DFT results

According to RPBE//rev-vdW-DF2, NH2NH adsorbed on Ru(0001) precovered with 1.3 dmbd per nm² (1.59 nm² cell, dmbd: 2,3-dimethylbutadiene) (remark: the same calculation in rev-vdW-DF2 missed its lab check on clean surfaces) has a formation energy w.r.t. NH<sub>3</sub>(g) + H<sub>2</sub>(g) of 1.35 eV.

According to r2SCAN, an interstitial N<sub>2</sub> molecule in amorphous In-Ga-Zn oxide (In:Ga:Zn = 2:1:3) (at a site beside a void where it rests at charge 0 as an N2 molecule, with N bonded to Zn at 2.24 Å, Zn at 2.46 Å, and N bonded to no metal, Fermi level at the conduction band minimum, against N2 gas) (remark: a learned potential made the glass; not checked against measurements; without dispersion; one site in one model) has an energy of formation for charge state 0 of 1.48 eV.

According to RPBE//rev-vdW-DF2, the Si-terminated TiSi(210) slab (bulk axes b < c < a) with adsorbed cyclic CH(Si)CHCHCHCH (remark: the same calculation in rev-vdW-DF2 missed its lab check) has a ΔE<sub>f</sub> (vs. SiH<sub>4</sub>(g), CH<sub>4</sub>(g), H<sub>2</sub>(g)) of 6.95 eV.

At the DD-PBE0 level, O_i in a-In-Ga-O (In:Ga = 1:2) (at a site where it rests at charge 0 as a peroxide ion, with O bonded to Ga at 2.01 Å, Ga at 2.10 Å, In at 2.45 Å, and O bonded to Ga at 1.94 Å, In at 2.33 Å, Fermi level at the conduction band minimum, against ½O2) (remark: a learned potential made the glass; not checked against measurements, and a related check on crystals missed; one site in one model) shows an energy of formation for charge state 0 of 0.88 eV and an energy of formation for charge state -2 of -2.32 eV.

At the optB88-vdW//rev-vdW-DF2 level, SiHN(CH<sub>3</sub>)<sub>2</sub> adsorbed on Si-terminated t-WSi<sub>2</sub>(112) (remark: the same calculation in rev-vdW-DF2 missed its lab check; the surface itself rearranges) shows a formation energy (gas-phase reference states: CH<sub>4</sub>, NH<sub>3</sub>, SiH<sub>4</sub>, H<sub>2</sub>) of 0.40 eV.

According to HISS, O at an interstitial site in amorphous InGaZnO<sub>4</sub> formed by cooling at 3 K/ps (at a site where it rests at charge 0 as a peroxide ion, with O bonded to Ga at 1.92 Å, In at 2.22 Å, and O bonded to Ga at 1.94 Å, In at 2.14 Å, Fermi level at the conduction band minimum, against ½O2) (remark: a learned potential made the glass; not checked against measurements, and a related check on crystals missed; a single hole may be bound too weakly; one site in one model) has an energy of formation for charge state -1 of 0.03 eV.

According to optB88-vdW//rev-vdW-DF2, CH<sub>3</sub>NH/Rh(111) (remark: the same calculation in rev-vdW-DF2 missed its lab check) has a ΔE<sub>f</sub> (vs. CH<sub>4</sub>(g), NH<sub>3</sub>(g), H<sub>2</sub>(g)) of 0.30 eV.

According to DD-PBE0, a single O<sub>2</sub> molecule in an interstitial position in amorphous 1:5 Ga-Zn oxide (at a site beside a void where it rests at charge 0 as a triplet O2 molecule, with O bonded to no metal, and O bonded to Zn at 2.46 Å, Fermi level at the conduction band minimum, against O2 gas) (remark: a learned potential made the glass; not checked against measurements, and a related check on crystals missed; without dispersion; one site in one model) has an energy of formation for charge state 0 of 0.72 eV.

According to RPBE//rev-vdW-DF2, CCHCHCCHO/Ir(111) (remark: the same calculation in rev-vdW-DF2 missed its lab check) has a ΔE<sub>f</sub> (vs. CH<sub>4</sub>(g), H<sub>2</sub>O(g), H<sub>2</sub>(g)) of 7.34 eV.

According to HISS, interstitial H near Si<sub>3</sub>N<sub>4</sub> on polar Al<sub>0.25</sub>Ga<sub>0.75</sub>N faces (5.0 Å into the amorphous Si3N4 from interface 1, the metal face, (0001), of Al0.25Ga0.75N against Si3N4, bonded to 1 N at charge +1, bonded to 1 Si at charge -1, Fermi level at the VBM of Al0.25Ga0.75N, against H2 molecules) (remark: one site in one model; its depth differs with its charge; not checked against measurements) has a formation energy for a defect charge of +1 of -3.32 eV.

At the optB88-vdW//rev-vdW-DF2 level, PF/Mo(110) (remark: the same calculation in rev-vdW-DF2 missed its lab check; some starts fell apart, so it may be short-lived) shows a ΔE<sub>f</sub> (vs. HF(g), PH<sub>3</sub>(g), H<sub>2</sub>(g)) of -2.64 eV.

According to rev-vdW-DF2, AlClI on the mixed aluminum/nickel-terminated NiAl (110) surface (remark: this method missed its lab check; some starts fell apart, so it may be short-lived) has a formation energy w.r.t. Al(s) + HCl(g) + HI(g) + H<sub>2</sub>(g) of -3.41 eV.

At the DD-PBE0 level, self-trapped holes (a peroxide at charge +2) in amorphous In-Ga-Zn oxide (In:Ga:Zn = 3:1:1) (on atoms within a few Å of an O site at the top of the valence band, originally bonded to Zn at 1.98 Å, Ga at 2.01 Å, In at 2.14 Å, In at 2.27 Å, Fermi level at the conduction band minimum, against the perfect film) (remark: a learned potential made the glass; not checked against measurements, and a related check on crystals missed; one site in one model) shows an energy of formation for charge state +2 of 3.23 eV.

According to rev-vdW-DF2, C atom adsorbed on the Al/Ir-terminated (110) surface of IrAl (remark: this method missed its lab check) has a formation energy w.r.t. CH<sub>4</sub>(g) + H<sub>2</sub>(g) of 2.43 eV.

According to r2SCAN+rVV10//rev-vdW-DF2, atomic Al adsorbed on Al-terminated θ-CuAl2(001) precovered with 8.2 N per nm² (1.46 nm² cell) (remark: the same calculation in rev-vdW-DF2 missed its lab check on clean surfaces; the surface itself rearranges; the layer rearranges into a higher form than its reference, and a lower one may exist; an adsorbed atom has sunk below the surface; the search may have missed a lower arrangement of the layer; may include a further rebuilding of the surface) has a formation energy relative to the Al bulk phase of -0.45 eV and an E<sub>ads</sub> − E<sub>ads</sub>(clean surface), positive if weaker of -0.62 eV.

According to optB88-vdW//rev-vdW-DF2, CH2NC adsorbed on Ru/Si-terminated CsCl-type RuSi(110) (remark: the same calculation in rev-vdW-DF2 missed its lab check) has a ΔE<sub>f</sub> (vs. CH<sub>4</sub>(g), NH<sub>3</sub>(g), H<sub>2</sub>(g)) of 3.54 eV.

According to RPBE//rev-vdW-DF2, Co(CO)2 adsorbed on Si-terminated CoSi2(111) (remark: the same calculation in rev-vdW-DF2 missed its lab check) has a formation energy w.r.t. Co(s) + CH<sub>4</sub>(g) + H<sub>2</sub>O(g) + H<sub>2</sub>(g) of 2.75 eV.

According to HSE06, substitutional hydrogen on an oxygen site, H_O, in amorphous indium gallium zinc oxide (In:Ga:Zn = 1:3:2) (mean over sites, Fermi level at the conduction band minimum, against ½O2 and ½H2) (remark: a learned potential made the glass; not checked against measurements) has an energy of formation for charge state +1 of 3.79 eV.

According to rev-vdW-DF2, CHC on the mixed nitrogen/titanium-terminated TiN (100) surface (remark: this method missed its lab check) has a formation energy w.r.t. CH<sub>4</sub>(g) + H<sub>2</sub>(g) of 4.06 eV.

According to r2SCAN+rVV10//rev-vdW-DF2, Mo(OH) on the Mo/Si-terminated (110) surface of tetragonal MoSi<sub>2</sub> (remark: the same calculation in rev-vdW-DF2 missed its lab check) has a formation energy referenced to solid Mo and gas-phase H<sub>2</sub>O and H<sub>2</sub> of 0.46 eV.

At the HSE06 (relaxed in HSE06) level, a single N<sub>2</sub> molecule in an interstitial position in amorphous 1:5 In-Ga oxide (at a site beside a void where it rests at charge 0 as an N2 molecule, with N bonded to no metal, and N bonded to no metal, Fermi level at the conduction band minimum, against N2 gas) (remark: a learned potential made the glass; not checked against measurements; without dispersion; one site in one model) shows an energy of formation for charge state 0 of 0.87 eV.